Mo$_{3}$S$_{5}$Se (No. 8), chlorine at the sulfur position (site 3 of 5), 20% Cl-doped by LDA -> calculated widest gap near the Fermi level 0.472 eV, calculated gap between filled and empty levels 0.000 eV
NbMoPt$_{4}$Si$_{6}$ (No. 6) by SCAN -> density of states within about 0.4 eV of the Fermi level 0.206 states/eV per atom
(10$\bar{1}$1)-oriented ReFe$_{3}$ surface (No. 194), t$_{film}$ = 8.8 Å by GGA-PBEsol (remark: doubtful) -> mean distance to the nearest neighbour 2.378 Å, distance between the film's outermost nuclei 8.023 Å, shortest distance between two atoms 2.292 Å
HfSiC$_{2}$ (No. 156) by r²SCAN -> lattice constant a 3.319 Å, lattice constant c 10.97 Å
Sb$_{2}$SeTe$_{2}$ (No. 6), 2D form, number of layers: 2 by LDA (remark: doubtful) -> ionization potential 5.3 eV
Ni$_{3}$Sn (No. 194), neutral tin vacancy, 24-atom supercell by GGA-PBE -> mean outward shift of the defect site's first shell of neighbours -0.057 Å, largest shift of a host atom 0.066 Å
(10$\bar{1}$0)-oriented anti-CdI2-type Ta$_{2}$C surface, t$_{film}$ = 8.1 Å by GGA-PBE -> mean distance to the nearest neighbour 2.152 Å, distance between the film's outermost nuclei 6.760 Å, shortest distance between two atoms 2.104 Å
As2Se3, sheet by r²SCAN -> electron affinity 4.2 eV
(001)-oriented C49 HfGe$_{2}$ surface, t$_{film}$ = 9.4 Å by GGA-PBEsol -> surface energy 1.4 J/m²
SiO$_{2}$ (No. 182), neutral silicon vacancy, 36-atom supercell by PBE+D3(BJ) -> net spin moment of the cell 4 μB, largest spin moment on one atom 0.723 μB
Ga2S3 (Imm2), (100) surface, 7.3 Å film by PBEsol+D3 -> ionization potential 6.2 eV
Hf$_{2}$ZrS$_{4}$Se$_{2}$ (No. 12), 2D form, 1-layer-thick film by vdW-DF-cx -> ionization potential 6.0 eV